- intermediate, Sn-N cleavage in SnF$_{3}$-NHSn(OH)$_{3}$ by H$_{3}$PO$_{4}$ (aq), oxidized Sn-nitride surface cluster model, 3 further explicit waters, etchant at 1 mol/L, a path on which the metal first binds the new group; at this point: with the bond whole and a new group other than water on the metal: ωB97M-V/SMD//B3LYP-D4 Sn-N WBO (bond to leaving group) 0.48, central Sn atomic charge (IAO) 2.07 e, leaving-nitrogen IAO charge -0.95 e
- Si$_{3}$H$_{8}$* ⟶ SiH$_{3}$SiH$_{2}$SiH$_{2}$* + H* on a 8.8 nm⁻² Cl-precovered, Si-terminated RhSi(011) surface (MnP type, b < a < c), 1.58 nm² surface supercell: RPBE//rev-vdW-DF2 (remark: not checked against measurements) reaction energy with each species adsorbed separately -0.86 eV